wurtzite MgSe(10-10) surface, 14.6 Å thick layer by PBE+D3(BJ) → ionization potential 6.21 eV
ordered Mg0.5Zn0.5O in P3m1 by HSE03 → computed energy gap 3.25 eV [experimental value: Mg0.5Zn0.5O (alloy): band gap = 4.5 eV (film, metastable solid solution)]
Pt5Ga3 in Cmmm, neutral Pt vacancy (next to 6 Ga and 7 Pt), supercell size: 32 atoms, chemical potential limit: Ga-rich by r2SCAN → E_form -0.09 eV
CdZn3S2Se2 in P3m1, neutral Se vacancy (next to 3 Cd and 1 Zn), 32-atom cell, from the pure elements by PBEsol → E_form 1.53 eV
monoclinic GaAlO3 in C2/m by MACE-MPA-0 (machine-learned potential) → cell volume per atom 10.4 A^3/atom
MgCd3S2Se2(010) surface in Cm, 10.5 Å thick layer by PBEsol → surface formation energy 0.41 J/m2
Pt2Mo-type VNi2(001) surface, 3.8 Å thick layer by WC → electronic DOS in a window of about ±0.2 eV centered on the Fermi energy 2.037 states/eV per atom
LiZn(110) surface in Pm-3m, 8.6 Å thick layer by PBEsol → electronic DOS in a window of about ±0.2 eV centered on the Fermi energy 0.453 states/eV per atom
BaCu2As2(101) surface in I4/mmm, 3.9 Å thick layer by PBEsol → mean nearest-neighbor separation 2.514 angstrom, slab thickness between the outermost nuclei 2.893 angstrom, minimum atomic pair distance r_min 2.338 angstrom
ordered Si0.5Ge0.5(010) surface in Pmm2, 21.8 Å layer with hydrogen surface passivation by LDA → surface energy referenced to the bulk and molecular H2 0.072 J/m2
In3Al2P2As3 in Cm, neutral As vacancy (site 2 of 3), 30 atoms per supercell by r²SCAN+D4 (remark: doubtful) → total magnetic moment per cell 0.333 μB, maximum local spin moment 0.034 μB
rock salt CaSe(001) surface in Fm-3m, 14.7 Å thick layer by PBEsol → computed energy gap 2.00 eV [experimental value: bulk CaSe (NaCl structure, Fm-3m): band gap = 3.85 eV (2 K, indirect, X-Gamma)]
ordered Hf0.75Ti0.25O2 in I-42m by WC (remark: doubtful: it includes the strain energy of another functional's geometry) → formation enthalpy -3.42 eV atom⁻¹
In3Ga2AsSb4 in Cm by PBE → formation enthalpy -0.14 eV atom⁻¹
Pt2S2SeTe in P3m1 by PBE+D3(BJ) → a 3.757 angstrom, unit-cell edge length c 9.518 angstrom, mass per unit volume 9.433 g/cm^3, mean nearest-neighbor separation 2.497 angstrom, average interlayer spacing 9.518 angstrom
HfZrTi2O8 in Pm by PBEsol → average distance from Hf to its 5 nearest neighbors 2.004 angstrom, average distance from Zr to its 5 nearest neighbors 2.024 angstrom
BCT-ZnO by HSE06@PBE → computed energy gap 2.48 eV [experimental value: ZnO (P63mc): band gap = 3.2 eV (bulk)]
Ga3Sc2AlN6 in P31m by MACE-MPA-0 (machine-learned potential) → VRH shear modulus G 67.51 GPa, Young's modulus E in the Hill approximation 175.2 GPa, elastic modulus C11 244.8 GPa, elastic modulus C12 111.9 GPa, elastic modulus C13 86.37 GPa, elastic modulus C33 241.2 GPa
TiMoSe4, 2D sheet by LDA → work function φ 5.84 eV
Hf2Si2SeS in P4mm, Te at the S position, 1 of 4 replaced by PBE → a 3.505 angstrom, unit-cell edge length c 10.16 angstrom, mean dopant–neighbour distance over the 4 closest atoms 2.943 angstrom, relative change in volume per atom 18.26 %
chalcopyrite CdGeAs2(110) surface, 8.4 Å thick layer by r2SCAN → mean nearest-neighbor separation 2.462 angstrom, slab thickness between the outermost nuclei 7.335 angstrom, minimum atomic pair distance r_min 2.329 angstrom
TaWMo(110) surface in Fmm2, 6.6 Å thick layer by RPBE → electronic DOS in a window of about ±0.2 eV centered on the Fermi energy 1.089 states/eV per atom
In5Al3P2Sb6 in Pm by PBEsol → average distance from P to its 4 nearest neighbors 2.518 angstrom
PtPdSe4 in P21/c, neutral Pd antisite on the Pt site, 24 atoms per supercell by PBEsol → mean radial shift ⟨Δr⟩ of the defect's first neighbours (negative if inward) 0.007 angstrom, maximum host-atom displacement 0.019 angstrom
ordered Hf0.5Ti0.5O2 in C2/m by PBE → cell volume per atom 13.5 A^3/atom
monoclinic CoAs2(010) surface, 8.7 Å thick layer by PET-OMat-S (machine-learned potential) → surface formation energy 1.06 J/m2
SiO2 in C2, Ag at the Si position (site 2 of 3), 1 of 8 replaced by PBE → total magnetic moment per cell 1 μB, maximum local spin moment 0.141 μB
ordered Zr0.25Ti1.75N(010) surface in Amm2, 10.5 Å thick layer by PET-OMAD-S (machine-learned potential) → surface formation energy 2.20 J/m2
1T-PdTe2(10-10) surface, 10.6 Å thick layer by WC (remark: doubtful) → electronic DOS in a window of about ±0.2 eV centered on the Fermi energy 0.333 states/eV per atom
Co in Fm-3m, (110) surface, 6.2 Å film by MEAM (force field) → surface formation energy 2.09 J/m2 [experimental value: Co (Fm-3m): mean surface energy = 1.95 J/m² (solid at melting point)]
NiAg(11-20) surface in P-6m2, 5.5 Å thick layer by PBE → mean nearest-neighbor separation 2.485 angstrom, slab thickness between the outermost nuclei 4.360 angstrom, minimum atomic pair distance r_min 2.339 angstrom
Na2TaNbO6 in R-3 by PBEsol → computed energy gap 2.32 eV